DFT results

| compound | system | method | remark | adsorption energy relative to that on the clean surface (positive = destabilized) [eV] |
|---|---|---|---|---|
| HCO/Mo(110) with 1.7 preadsorbed C6H5C2H5 per nm² | 1.75 nm² cell, PhEt: ethylbenzene | r2SCAN+rVV10//rev-vdW-DF2 | the same calculation in rev-vdW-DF2 missed its lab check on clean surfaces; the search may have missed a lower arrangement of the layer; the clean surface's cell may differ in width | -0.03 |
| H adatom on the Rh(111) surface with an initial B areal density of 23.5 nm⁻² | simulation cell of 1.57 nm² in the surface plane | r2SCAN+rVV10//rev-vdW-DF2 | the same calculation in rev-vdW-DF2 missed its lab check on clean surfaces; the layer has a lower arrangement that the search missed; the search may have missed a lower arrangement of the layer; the slab's lower magnetic state isn't used; the clean surface's cell may differ in width | -0.06 |